{"formula": "uncovered (0001) face of ruthenium", "case": "surface Ru atom (bonded to 9 Ru, and to C and W of the adsorbate; level with the adsorbate-free surface's top heavy atom; one of 2 alike) beside the adsorbed product of the step W(CO)5* → W(CO)4* + CO* (earlier: W(CO)6 dissociates at its bond to CO), coverage 0.99 per nm²", "xc": "r2SCAN on r2SCAN+rVV10 geometries", "remark": "the product may have lower forms", "net Bader charge of the ruthenium atom in the ground state [e]": -0.04, "atoms-in-molecules (AIM) charge on Ru with the core vacancy present and its charge counted [e]": -0.33}